Calculated properties

| compound | symmetry | case | method | E(ε) − E(0) [meV/atom] | mean in-plane stress (negative in compression) [GPa] |
|---|---|---|---|---|---|
| Sn3TeSe5 | R3 | +1.5% biaxial strain in the (0001) plane | LDA | 3.323 | 1.252 |